monoclinic HfO2 in P21/c, Co on Hf's site, charge -2, 3 unpaired electrons by DFT (r2SCAN) => Co–O distance (4th nearest O atom) 2.19 angstrom, bond-stretching force constant k between Co and its 4th closest O atom 0.2 eV/Å², Co–O distance (5th nearest O atom) 2.26 angstrom, bond-stretching force constant k between Co and its 5th closest O atom -0.1 eV/Å², Co–O distance (6th nearest O atom) 2.27 angstrom, bond-stretching force constant k between Co and its 6th closest O atom -0.5 eV/Å²
RuAl in Pm-3m, Zr migration by the vacancy mechanism, on Al's site, paired with a vacancy of Al by DFT (r2SCAN) (remark: this method missed its lab check; a structure wasn't relaxed in its final electronic state; an upper bound; the vacancy wasn't relaxed in its final electronic state) => Q at fixed vacancy concentration 3.30 eV
hydroxylated wurtzite ZnO(10-10), with 3.0 terminal OH, 3.0 bridging OH and 3.0 H2O per nm², C atom (in C9H24HfN3; bonded to 3 H and C; one of 3 alike) of the adsorbed product of the step O-H* + Hf(NEtMe)4 → O-Hf(NEtMe)3* + HNEtMe, coverage 0.75 per nm² by PBEsol ΔSCF on r2SCAN+rVV10 geometries (remark: not checked against measurements; the product may have lower forms) => C 1s core-level shift vs. C bound to 3 H and another C in gas-phase TEMAH -1.05 eV
4H-SiC, complex of beryllium at the silicon position and sulfur at the carbon position, 4H polytype, charge +1, spin 1/2, on the hexagonal site of Si and the quasi-cubic site of C, about C1 symmetry, nucleus: C with 4 Si at 1.88 to 1.90 Å, 2.97 Å from the atom with the most spin by PBEsol on HSE06 geometries => isotropic ¹³C hyperfine coupling constant 6.55 MHz, dipolar ¹³C hyperfine coupling constant T (A∥ = a_iso + 2T) 6.40 MHz, integrated spin magnetization in the atom's Voronoi volume 0.059 electrons
alpha-cristobalite SiO₂ (101) surface carrying 4.9 × 10¹⁴ single silanols/cm², band of the antisymmetric Mo-Cl stretch of Cl bonded to Mo (the lower in wavenumber of 2 such; one mode per cell) at the reacting site before the step O-MoCl4* + AlMe3 → O-MoMeCl3* + AlMe2Cl (earlier: MoCl5 binds at O-H and loses Cl as HCl), computational cell 1.6 nm² in area by rev-vdW-DF2 (remark: such values missed their lab check in r2SCAN+rVV10; less sure, as it couples to atoms that were held) => band position (harmonic approximation) 372 cm⁻¹
HCHO* → CH₂* + O* on Mo(110) precovered with 10.7 F/nm², slab area 1.12 × 10⁻¹⁴ cm² per cell by harmonic transition-state theory on RPBE//rev-vdW-DF2 (remark: the layer rearranges into a higher form than its reference, and a lower one may exist; the layer has a lower arrangement that the search missed) => log10(k1/s⁻¹), forward step, T = 200 °C 8.0, log10(k1/s⁻¹), forward step, T = 300 °C 8.9, log10(k1/s⁻¹), forward step, T = 400 °C 9.6, log10 of the backward rate constant in site⁻¹ s⁻¹ at 300 °C and unit coverages -3.1
HfSiO4 in I41/amd, Si on Hf's site next to a vacancy of O, charge +1, spin 1/2, about Cs symmetry, nucleus: Si with 3 O at 1.62 to 1.63 Å, with the most spin by PBEsol on HSE06 geometries (remark: this charge is never the stable one; the isotropic part lacks core polarization) => isotropic ²⁹Si hyperfine parameter A_iso -670 MHz, ²⁹Si dipolar hyperfine coupling T (A∥ = a_iso + 2T) -44.8 MHz
RuSi in Pm-3m, rhenium at the silicon position, chemical potentials bounded by the elemental phases or spontaneous vacancy formation, competing compounds not considered by DFT (r2SCAN) (remark: not checked against measurements; may not be converged with the cell's size) => defect formation energy of dissolved Re, Ru-rich chemical potentials, bulk Re reference 3.06 eV, defect formation energy of dissolved Re, Si-rich chemical potentials, bulk Re reference 3.33 eV
amorphous In-Ga-O with In:Ga = 2:1, O atom (bonded to 2 In and 1 Ga; 1.75 Å from the defect) at interstitial H (charge -1; as a hydroxyl; nearest metals In at 2.5 Å, In at 2.7 Å, In at 2.7 Å, In at 2.7 Å and In at 2.8 Å) by HSE06 on r2SCAN geometries (remark: such values missed their lab check; a learned potential made the glass; metals trap two of the electrons, and in HSE06 such forms are almost never as stable as charge +1; includes a lasting rearrangement of the glass) => ¹⁷O quadrupole coupling constant (C_Q) 4.52 MHz
Ag in Fm-3m, stretched along [211], otherwise unconstrained by DFT (r2SCAN) (remark: past the first instability in r2SCAN) => transverse strain ε⊥ orthogonal to [01-1] and the load under an applied tensile strain of 10% -3.5 %, transverse strain ε⊥ orthogonal to [01-1] and the load under an applied tensile strain of 12.5% -4.6 %, transverse strain ε⊥ orthogonal to [01-1] and the load under an applied tensile strain of 15% -5.7 %, transverse strain ε⊥ orthogonal to [01-1] and the load under an applied tensile strain of 17.5% -6.9 %, transverse strain ε⊥ orthogonal to [01-1] and the load under an applied tensile strain of 20% -8.2 %
IrSi in Pnma, diffusion of interstitial argon, migrating argon ejects and replaces a lattice silicon atom, in the [001] direction, where transport is slowest by PBEsol + harmonic transition-state theory on rescaled r2SCAN geometries and vibrations (remark: not checked against measurements; the small cell strains the interstitial, raising its energy; the small cell strains the saddle, raising its energy; one saddle of the network is mostly a move of host atoms, with an assumed prefactor; a lower path may have been missed; most of the impurity would be trapped at vacancies, so a measured diffusivity would be lower) => log₁₀ D (D in m²/s) at 100 °C -46.8, log₁₀ D (D in m²/s) at 400 °C -28.7, log₁₀ D (D in m²/s) at 800 °C -20.3, Arrhenius activation energy Ea of diffusion at 400 °C 3.02 eV, common logarithm of the diffusion frequency factor D₀ in m²/s at 400 °C -6.1
2H-MoTe₂:Si (P63/mmc, [Si] = 5.4×10²⁰ cm⁻³, 2.08% of Te sites), bulk layered material, ordered neutral dopants, lattice constants fixed at pristine r2SCAN+rVV10 values, SOC neglected by r2SCAN on r2SCAN+rVV10 geometries (remark: not checked against measurements) => v/v0 of the valence band, unfolded, at the energy one hole per dopant would reach 0.76, spectral weight retained by the unfolded valence band at the level one hole per dopant would reach 80 %, Si-projected weight of the valence band at the energy reached by one hole per dopant 0.4 %, percentage of valence-band character on the replaced atom in the pristine host at the Fermi energy set by one hole per dopant 0.6 %
isolated In adatom at the B-type step (triangular microfacet) on Zn(0001) by DFT-PBEsol (remark: the same calculation in r2SCAN+rVV10 missed its lab check on metal adatoms) => ΔE_ads at the bottom of the step, from the free atom (negative for exothermic adsorption) -2.703 eV
the reactant complex of the gas-phase abstraction ScCp2Cl + GeH3 → ScCp2 + GeH3Cl, doublet by PW6B95-D3(BJ)//ωB97X-D3(BJ) (remark: not checked against measurements) => enthalpy minus the summed enthalpies of the isolated reactants, all at 298 K -43.4 kJ/mol
gaseous SnHF, name: fluorohydridotin by binary-encounter-Bethe (BEB) theory on G0W0 levels//ωB97X-D3(BJ) (remark: this method missed its lab check) => peak total electron-impact ionisation cross-section 5.61 Å²
wurtzite AlN, complex of hafnium at the aluminum position and a nitrogen-site vacancy, charge 0, spin 1, about Cs symmetry, nucleus: N with 4 Al at 1.90 to 1.93 Å and 1 Hf at 2.90 Å, 2.9 Å from the atom with the most spin by r2SCAN on HSE06 geometries (remark: in a test radical the isotropic part was over 25% off the all-electron value) => isotropic hyperfine parameter A_iso of ¹⁴N 12.1 MHz, axial part b of the ¹⁴N hyperfine interaction (A∥ = a_iso + 2b) 1.17 MHz
zinc-blende GaAs in F-43m, Cu on Ga's site next to N on As's site, in its lowest form at each charge by hybrid DFT (HSE06) => minimum eigenvalue of the elastic dipole tensor P(q = -2), electron chemical potential at the VBM (positive for a defect that expands the host) -15.6 eV, elastic dipole tensor, middle principal component, q = -2, EF at VBM, positive if the defect expands the lattice -15.6 eV, highest elastic dipole principal value for the defect with charge -2, Fermi level at the top of the valence band (expansion positive) -12.9 eV
reaction Si2H6* → 2 SiH3* on Ir(111) precovered with 2.5 Me-amd per nm², 1.61 nm² cell, Me-amd: N,N'-dimethylacetamidinate by harmonic transition-state theory on rev-vdW-DF2 (remark: this method missed its lab check on clean surfaces' barriers; the path may rise further; any barrier to entering the layer is left out; only an estimate, as no saddle converged) => log10 of the reactive uptake coefficient at 300 °C, excluding site blocking by the layer -5.4
the reaction Mo(N(CH3)2)3* → Mo(N(CH3)2)2* + N(CH3)2* on Si-terminated Mo5Si3(110) by harmonic transition-state theory on RPBE//rev-vdW-DF2 => log10(k1/s⁻¹), forward step, T = 200 °C 13.0, log10(k1/s⁻¹), forward step, T = 300 °C 13.1, log10(k1/s⁻¹), forward step, T = 400 °C 13.1, log10 of the backward rate constant in site⁻¹ s⁻¹ at 300 °C and unit coverages -0.6
amorphous In-Ga-O with In:Ga = 3:1, O atom (bonded to 3 In; 2.62 Å from the defect) at interstitial H (charge -1; as H on metal; nearest metals In at 1.7 Å, In at 2.0 Å, In at 3.0 Å, In at 3.3 Å and In at 3.4 Å) by DFT (r2SCAN) (remark: not checked against measurements; a learned potential made the glass; usually not the lowest form at this charge; without the cell's charged background, about 0.2 eV higher per unit of positive charge; with the core hole its sign may differ) => O 1s binding energy shift without final-state effects, relative to the O average in the defect-free film -0.74 eV, initial-state oxygen 1s core-electron binding energy minus that of the same atom without the defect 0.00 eV
exchange reaction TaH₃(CH₃O)₂(g) + SiH₄(g) → TaH₄(CH₃O)(g) + SiH₃OCH₃(g) by transition-state theory with Eckart tunneling on CCSD(T)//ωB97X-D3(BJ) (remark: not checked against measurements; in ωB97M-V at 300 °C it's limited by the products' separation, so only an upper bound; its basis overbinds saddles with such heavy atoms, so the barrier is probably too low) => common logarithm of the high-pressure limiting rate coefficient in cm³ molecule⁻¹ s⁻¹ at 100 °C -26.8, common logarithm of the high-pressure limiting rate coefficient in cm³ molecule⁻¹ s⁻¹ at 200 °C -22.6, common logarithm of the high-pressure limiting rate coefficient in cm³ molecule⁻¹ s⁻¹ at 300 °C -20.0, common logarithm of the high-pressure limiting rate coefficient in cm³ molecule⁻¹ s⁻¹ at 400 °C -18.3
zinc blende Si₀.₅Ge₀.₅ in F-43m, complex of boron at the silicon position and a silicon-site vacancy, alloy with ordered site occupancy, spin-only moment 1 μ_B at charge state -2, 0 μ_B at charge state -3 by hybrid DFT (HSE06) (remark: the spin is unsure; the same atoms are lower as another defect; the pair isn't bound at some charges; such barriers missed their lab check, and real ones can be far lower) => Eb,n (classical, CC diagram, q = -2 before capture) 0.02 eV, Marcus-theory energy barrier to electron capture, initial charge -2 0.02 eV, non-radiative hole-capture barrier by Marcus theory, starting from charge state -3 1.17 eV
oxo-transfer reaction IrH(PF₃)₃ + N₂O → IrH(O)(PF₃)₃ + N₂ in the gas phase by ωB97X-D3(BJ) (remark: a species has a lower, rearranged form; a species is a high-lying triplet, not what would really form) => ΔS_rxn at 298 K and 1 bar 1.8 J/(mol K), ΔZPE_rxn -9.6 kJ/mol
ZnGaInO₄ in P2/m, tungsten at the gallium position, Ga and Zn ordered in rows, charge +1, spin 1, about Cs symmetry, nucleus: W with 5 O at 1.88 to 2.14 Å, part of the defect and with the most spin by hybrid DFT (HSE06) => integrated spin magnetization in the atom's Voronoi volume 1.485 electrons, site-projected net spin of s character (PAW sphere) 0.087 electrons, p contribution to the site's PAW-sphere spin magnetisation 0.003 electrons, d-orbital spin population in the atom's PAW sphere 1.426 electrons, f-projected spin magnetization within the atom's PAW sphere 0.001 electrons